First-principles data

With PBEsol, we obtain for Si: the Si(001) surface with 1 C, 2 O and 3 H added, structure cb890e an energy from the start of 0.73 eV.